Compound, Symmetry, Case, Method, Remark, Result
Cd2Zn2CaBa, "P-3m1, #164", -, r2SCAN+SOC, -, formation energy from the elements -0.30 eV atom⁻¹
Re3SnGe2, P6/mmm, -, r2SCAN, without LO-TO splitting, highest phonon wavenumber at q = 0 (without LO–TO splitting) 258 1/cm
Ag2BC2, "I4/mmm, #139", -, HSE12, without LO-TO splitting, highest phonon wavenumber at q = 0 (without LO–TO splitting) 1482 1/cm
Ga4C3, "R-3m, #166", -0.8% biaxial strain in the (0001) plane, HSE06, -, lattice parameter a 3.346 Å; cell parameter along the c axis 26.37 Å; mass per unit volume 6.137 g/cm³; mean nearest-neighbour distance 1.998 Å; minimum distance from Ga to its nearest neighbors 1.960 Å; largest Ga–ligand distance in the first coordination shell 2.187 Å
A15 PtNb3, "Pm-3n, #223", -, PBEsol, -, density of electronic states g(E) within roughly 0.4 eV on either side of the Fermi level 1.083 states/eV per atom; VRH shear modulus G 90.17 GPa; E_VRH 238.7 GPa; single-crystal elastic constant C11 411.9 GPa; single-crystal elastic constant C12 131.8 GPa; single-crystal elastic constant C44 66.66 GPa
TiNaCsO3, "Cmcm, #63", -, r2SCAN, -, formation energy from the elements -2.65 eV atom⁻¹
Be3MgSe4, "P-43m, #215", -, PBEsol, -, directional harmonic mean hole mass ⟨1/m_h*⟩⁻¹ 0.429 mₑ; VRH shear modulus G 34.30 GPa; E_VRH 88.35 GPa; Γ-point frequency of the computational cell's topmost phonon branch 540.3 1/cm; excess enthalpy over a mechanical mixture of F-43m MgSe and F-43m BeSe 72.64 meV/atom; ν_VRH 0.288
GaIn4As5, "I-4, #82", -, rev-vdW-DF2, -, lowest zone-center optical phonon frequency (negative if imaginary) 52.89 1/cm
Li3SbTe4, "I-42m, #121", -, r2SCAN, -, cell volume per atom 32.4 Å^3/atom
ScYGe2, "Amm2, #38", -, r2SCAN, -, cell volume per atom 21.0 Å^3/atom
NiNbGe, "P63mc, #186", on the lattice of ZrNiGe, LDA, -, density of electronic states g(E) within roughly 0.2 eV on either side of the Fermi level 0.776 states/eV per atom
AuNiIrBa, "R3m, #160", -, PBEsol, -, single-crystal elastic constant C13 27.36 GPa; single-crystal elastic constant C33 120.2 GPa; single-crystal elastic constant C44 6.69 GPa; orientationally averaged unscreened plasma frequency 3.158 eV; intraband plasma energy for polarisation parallel to the basal plane 3.690 eV; Drude ħω_p (c-axis component) 1.641 eV